a-SiO2 with 4.1 surface OH sites per nm², etch step (*O)SiCl3 + HCl(g) + H2O(g) → *OH + H2O(g) + SiCl4(g) (HCl breaking the last Si-O back bond, with H2O as the proton's relay; once the site has reacted with 2 HCl), at the Si atom initially bonded to one O (1.61 Å) and three Cl (2.01, 2.03, 2.04 Å), 1.61 Å bond cleaved, 1.45 nm² surface cell / r²SCAN+rVV10 (remark: one patch of a glass that a learned potential made; one site of one small amorphous model; the surface is metastable, as it has a lower form) / highest occupied level of the slab (before the step, relative to vacuum): -8.06 eV / lowest unoccupied level of the slab (before the step, relative to vacuum): -1.65 eV / highest occupied level of the slab (after the step, with any gaseous product gone, relative to vacuum): -7.99 eV / lowest unoccupied level of the slab (after the step, with any gaseous product gone, relative to vacuum): -1.54 eV
IGZO in P2/m, monoclinic, fluorine interstitial (F_{i}), Ga and Zn ordered in rows, charge +2, spin 3/2, about Cs symmetry, nucleus: Zn with 5 O at 1.95 to 2.24 Å, 4.98 Å from the atom with the most spin, mean of 2 alike / HSE06 / quadrupole coupling eQVzz/h of ⁶⁷Zn: -7.37 MHz / field-gradient asymmetry η: 0.35 / net spin on the atom (in its Voronoi cell): 0.001 electrons / net s spin on the atom (in its PAW sphere): -0.006 electrons / net p spin on the atom (in its PAW sphere): -0.007 electrons / net d spin on the atom (in its PAW sphere): 0.015 electrons